First-principles data

[r²SCAN] PtAs2 [Pa-3], (201) surface (remark: may be polar): surface energy = 1.53 J/m2
[r²SCAN] BaGe3 [P6_3/mmc]: mean energy of a set of vacancies = 0.75 eV